PBEsol on r²SCAN+rVV10 geometries run on a free-standing (111) film of 5 cation layers cut from monoclinic (P21/c) HfO2, 2×1 cell, bare (remark: not checked against measurements) finished: surface energy (mean of both faces) = 1.4 J m⁻², ΔE vs. bulk monoclinic (P21/c) = 425.0 meV per cation, absolute value of the vacuum-level discontinuity across the film = 0.00 eV
r²SCAN+rVV10 run on free-standing (-111) slab of monoclinic (P21/c) Hf0.5Zr0.5O2 with 6 cation layers, plane-by-plane Hf/Zr ordering, uncovered surfaces (remark: not checked against measurements) finished: surface energy (mean of both faces) = 1.4 J m⁻², ΔE vs. bulk monoclinic (P21/c) = 326.7 meV per cation, absolute value of the vacuum-level discontinuity across the film = 0.01 eV
r²SCAN on r²SCAN+rVV10 geometries run on free-standing ZrO2 slab (parent phase: polar orthorhombic Pca21, orientation: (101), cation layers: 12), polar direction c, 37 Å² surface cell with 1 F⁻ attached to the positive face and 1 O exchanged for F on the negative face (remark: not checked against measurements) finished: surface energy (mean of both faces, relative to the crystal and free HF and H2O at 0 K) = 1.0 J m⁻², total energy referenced to the monoclinic (P21/c) bulk crystal and isolated HF and H2O at T = 0 K = 240.9 meV per cation, parent-crystal ΔE vs. bulk monoclinic (P21/c) = 50.0 meV per cation, vacuum level difference between the polar faces (positive minus negative) = -0.53 eV